DFT results

Na2Te2AsPO10 (P1) by PBEsol+D3(BJ) (remark: doubtful: it includes the strain energy of another functional's geometry) => ΔH_mix relative to NaTePO5 (P-1) and NaTeAsO5 (P-1) 3.289 meV per atom